Within r²SCAN+rVV10, KGdZnSe<sub>3</sub> (Cmcm, #63) is found to have a principal EFG component V<sub>zz</sub> at the K site of -0.134 ×10²¹ V/m², a η<sub>Q</sub>(K) of 0.60, a magnitude of C<sub>Q</sub>(K) of 0.195 MHz, a frequency of the uppermost K NQR line of 0.103 MHz, a principal EFG component V<sub>zz</sub> at the Gd site of 7.63 ×10²¹ V/m² and a η<sub>Q</sub>(Gd) of 0.17.